Calculated properties

Formula & Space group & System & Method & Remark & Result \\
\hline
RuCu3Al8 & C222 & - & MACE-MPA-0 (machine-learned potential) & - & ΔH_f -0.3 eV per atom \\
Sc4CSb2 & I4/mmm & - & DFT-PBEsol & - & lowest Γ-point phonon frequency excluding acoustic modes (imaginary reported as negative) 90.12 1/cm \\
LaFe4Al8 & I4/mmm & ferromagnetic (110) sheets with alternating magnetization & DFT-r2SCAN & - & mass density 4.873 g/cc; average nearest-neighbour interatomic distance 2.619 Å \\
TeAsBr & C2/m & - & B1WC & - & theoretical energy band gap 0.9 eV \\
KAsSeTe & R3m & - & DFT-HSE06 & - & ΔH_f -0.5 eV per atom \\
Al2Ti2O7 & C2/c & under 3 GPa & TM & - & volume per atom 11 Å3/atom \\
NbPtS2Se2 & Pm & - & HSE06+D3(BJ) & doubtful: it includes the strain energy of another functional's geometry & ΔH_f -0.6 eV per atom \\
SrN6 & P21/m & +1.5% [100] uniaxial strain & DFT-PBEsol & - & median optical transition energy E_med 5.684 eV; ΔE vs. the undeformed cell 0.495 meV atom⁻¹; applied uniaxial stress (σ > 0 for tension) 0.909 GPa \\